Computed values

SevenNet-l3i5 (machine-learned potential) gives RbKCsTiOF5 (#44) a ΔE_f of -3.01 eV atom⁻¹. LDA gives W2PtRu (#38) a DOS near E_F (about ±0.2 eV) of 0.879 states/eV per atom.